Computed values

1. atomic N adsorbed as a layer on the Al-terminated (100) face of NiAl, 4.5 × 10¹⁴ N atoms/cm²: r2SCAN+rVV10 on rescaled rev-vdW-DF2 geometries (remark: the same calculation in rev-vdW-DF2 missed its lab check on pure metals; the clean slab may be magnetic) average adsorption energy per N atom relative to NH₃(g) − 3/2 H₂(g), negative if exothermic -0.58 eV